| Crystal | Space group | System | Theory | Remark | Result |
|---|---|---|---|---|---|
| Cu2Ni | I4/mmm, No. 139 | - | DFT-PBE | - | average Fermi velocity 4.616 10⁵ m/s |
| InBi (indium monobismuthide) | Pmmn, No. 59 | biaxially strained by -3% in the (001) plane | DFT-PBEsol | doubtful | average Fermi velocity 9.319 10⁵ m/s; total energy per atom referenced to zero strain 6.621 meV per atom |